| compound | symmetry | system | lab value | theory | result |
|---|---|---|---|---|---|
| tetragonal NaBa₃Sc₂InAs₂O₅ | I4̄m2 | light: sun, lifetime: 1, gap: HSE06, bands: semilocal | - | a photovoltaic cell's simulation (drift-diffusion, with HSE06's gap and AMSET on r2SCAN's bands) | solar cell efficiency 15.3 %; Voc (solar illumination) 0.89 V; short-circuit photocurrent normalised to incident solar power 230 mA/W; fill factor (FF) under sunlight 74 % |
| monoclinic LaBiO₄ (lanthanum bismuth oxide) | C2/c | - | - | DFT (r2SCAN) | net magnetization 0.00 μB/atom |
| monoclinic Al₃Sn₂F₁₇ (aluminum tin fluoride) | C2/m | - | - | DFT (r2SCAN) | net magnetization 0.00 μB/atom |
| hexagonal TiV₂O₄ (titanium vanadium oxide) | P6₃mc | - | - | r2SCAN+U | net magnetization 0.00 μB/atom |
| trigonal LiZn₂ScS₄ (lithium zinc scandium sulfide) | P3̄m1 | - | - | r2SCANh | E_f -1.50 eV/atom |
| NaLiS | P4/nmm | - | - | hybrid DFT (HSE06) | net magnetization 0.00 μB/atom |
| CuSn3As5 | P63/mmc | - | - | r2SCAN+rVV10 | E_f 0.12 eV/atom |
| triclinic Sn₂NbTe₆ (tin niobium telluride) | P1 | - | - | r2SCAN+rVV10 | E_f -0.30 eV/atom |
| monoclinic Ru-Al-Sn compound RuAl₂Sn₄ | C2 | - | - | DFT (r2SCAN) | E_f -0.30 eV/atom |
| monoclinic Ba-Sc-Rh-Bi compound Ba₃ScRhBi₄ | Cm | - | - | DFT (r2SCAN) | calculated density 7.34 g/cm³; formation energy ΔE_cp relative to the most competing phases 59 meV atom⁻¹; cohesive energy of the solid 3.69 eV/atom; DOS at E_F 0.34 per eV per atom |
| tetragonal La₂FeNiSi₂ (lanthanum iron nickel silicide) | P4̄m2 | - | - | DFT (r2SCAN) | calculated density 6.11 g/cm³; formation energy ΔE_cp relative to the most competing phases 31 meV atom⁻¹; cohesive energy of the solid 5.05 eV/atom; DOS at E_F 0.66 per eV per atom |
| monoclinic Ba₃Mo₂As₄ (barium molybdenum arsenide) | Cm | - | - | DFT (r2SCAN) | E_f -0.93 eV/atom |
| triclinic NbVF₆ (niobium vanadium fluoride) | P1̄ | - | - | r2SCAN+U | net magnetization 0.50 μB/atom |
| monoclinic KTlHfTiTe₄ | P2/m | - | - | DFT (r2SCAN) | rigidity modulus 20 GPa; tensile modulus 51 GPa |
| monoclinic Ag₅S₃ (silver sulfide) | P2₁/m | - | - | r2SCAN+rVV10 | V/N 22.1 A^3/atom |
| tetragonal AlPO₄ (aluminum orthophosphate) | I4̄ | - | AlPO4 (berlinite, P3121): bulk modulus 36 GPa (single crystal, isothermal, K' assumed 4, diamond anvil cell XRD) | DFT (r2SCAN) | compression modulus 21 GPa |